Computed values

Calculations on zinc-blende CdTe (space group F-43m) with DD-r²SCANH with spin-orbit coupling yield a theoretical band gap of 1.53 eV. Experimentally, it has a band gap of 1.5 eV (zinc blende).
With HSE, we obtain for FrCs2Bi (space group Fm-3m) a theoretical least direct gap of 1.06 eV.
Calculations on ScZrAl$_{2}$ (space group R3m, no. 160) with r²SCAN yield a formation energy of -0.49 eV per atom.
Calculations on NaLaO$_{2}$ (space group I4$_{1}$/amd, no. 141) with r²SCAN+rVV10 yield a density of 4.96 g/cm³, an energy above competing phases of -63 meV/atom and a cohesive energy of 5.69 eV/atom.
Calculations on ThCr2Si2-type GdIr$_{2}$Si$_{2}$ with r²SCAN yield a shear modulus of 117 GPa and a Young's modulus of 289 GPa.
With GGA-PBE, we obtain for NaHS (space group P4/nmm, no. 129) a net magnetic moment of 0.00 μB per atom.
Calculations on Mg$_{3}$Mn$_{2}$VO$_{6}$ (space group C2/m, no. 12) with PBE+U yield a largest atomic moment of 4.24 μB, a magnetisation of 0.00 T and a lead of parallel spins over the best other order of -113 meV per magnetic atom.
With r²SCAN, we obtain for AcPaO4 (space group R-3m) a volume of 14.9 Å³ per atom.
Calculations on TlSbO$_{2}$ (space group C2/c, no. 15) with HSE yield a theoretical band gap of 1.79 eV.
Calculations on CsNa2AuS2 (space group C2/c) with HSE yield a theoretical band gap of 3.52 eV.
Calculations on Hg3CrS2F6 (space group P-3m1) with r²SCAN+rVV10 yield a volume of 17.8 Å³ per atom.
With r²SCAN, we obtain for Ba$_{6}$AsN$_{3}$ (space group P6$_{3}$/m, no. 176) a net magnetic moment of 0.00 μB per atom.